Simulation summary

We ran r2SCAN on germanium replacing aluminum in luzonite Ga$_3$AlAs$_4$ (alloy with an ordered atomic arrangement) and found that its Bader charge on Ge for defect charge state q = +1 is 0.54 e and its Bader charge on Ge for defect charge state q = 0 is 0.48 e.

We ran r2SCAN on germanium replacing arsenic in InAl$_3$As$_4$ in P$\bar{4}$3m (alloy with an ordered atomic arrangement) and found that its Bader charge on Ge for defect charge state q = 0 is -1.69 e and its Bader charge on Ge for defect charge state q = -1 is -1.88 e.